compound  symmetry  functional  magnetization M [Bohr magnetons per atom]
calcium ruthenium silicide (CaRuSi₃)  I4mm  r2SCAN  0.0
lithium niobium nitride (Li₂Nb₃N₄)  R-3m  r2SCAN  0.0